First-principles data

Ir₆CoGa₅ (space group Immm, No. 71), neutral V_Ga center (site 2 of 3), 24 atoms/cell by DFT-HSE06 => density of electronic states g(E) within roughly 0.4 eV on either side of the Fermi level 0.195 states/eV per atom, spin polarization near the Fermi level 11.36 %, total magnetization of the cell 4.969 Bohr magnetons, largest single-site spin moment (m_max) 2.313 Bohr magnetons
Au4In4Sn3Sb (space group P1), neutral In vacancy (next to 4 Au, 3 In and 3 Sn), 36-atom cell by DFT-HSE06 => density of electronic states g(E) within roughly 0.4 eV on either side of the Fermi level 0.335 states/eV per atom
V₂MoMn (space group P4/mmm, No. 123), Fe_Mn center, 1 out of 8 by DFT-PBEsol => density of electronic states g(E) within roughly 0.4 eV on either side of the Fermi level 0.632 states/eV per atom
Sc₃Cu₄Ge₄ (space group Immm, No. 71), Li_Cu center, dopant: Li, 25% by DFT-r2SCAN => density of electronic states g(E) within roughly 0.4 eV on either side of the Fermi level 0.239 states/eV per atom
AgNi3PdSn (space group R3m) by DFT-PBEsol => density of electronic states g(E) within roughly 0.4 eV on either side of the Fermi level 1.096 states/eV per atom
Pd₂AsTe (space group P2₁/c, No. 14) by r²SCAN+SOC => density of electronic states g(E) within roughly 0.4 eV on either side of the Fermi level 0.452 states/eV per atom
YIrZn (space group Cmcm) by OFR2 => density of electronic states g(E) within roughly 0.4 eV on either side of the Fermi level 0.480 states/eV per atom
Fe₂Pd₆Au (space group Fmmm, No. 69), neutral Hᵢ center, 27 atoms/cell by DFT-PBEsol => density of electronic states g(E) within roughly 0.4 eV on either side of the Fermi level 0.787 states/eV per atom, spin polarization near the Fermi level -46.80 %, total magnetization of the cell 24.62 Bohr magnetons, largest single-site spin moment (m_max) 3.202 Bohr magnetons